TASK predicts that the Si_i (q = 0) defect in As4SiSnZn2 in I-42m (32-site supercell) (remark: doubtful: the cell, or its vacuum, may be too small for this result) has a calculated electronic gap between occupied and empty levels of 0.000 eV.
r2SCAN predicts that CaCl6Mn in C2 has a magnetic moment per atom of 0.38 μ_B/atom.